DFT results

## bare hexagonal La$_{2}$O$_{3}$(0001), etch step *OH + *OH → *O + H2O(g) (H2O forming from OH and a neighbouring OH; once the site has reacted with 2 HBr), 1.20 nm² surface cell
rev-vdW-DF2//r²SCAN+rVV10 results
remark: not checked against measurements; includes a rearrangement after desorption; the product is barely a minimum
desorption energy of the gas-phase product: 0.36 eV

## a-SiO$_{2}$, surface OH number density = 4.1 per nm², etch step (*O)3Si(OH) + HF(g) + H2O(g) → (*O)2SiF(OH) + *OH + H2O(g) (HF breaking the Si-O back bond, with H2O as the proton's relay), Si site, starting Si-O bonds (Å): 1.60, 1.63, 1.64, 1.64, cell 1.45 nm²
ωB97M-V//r²SCAN+rVV10 results
remark: not checked against measurements; a better way to the gas may need less; one patch of a glass that a learned potential made; one site of one small amorphous model; the surface is metastable, as it has a lower form
desorption energy (E$_{des}$) of the gas-phase product: 0.70 eV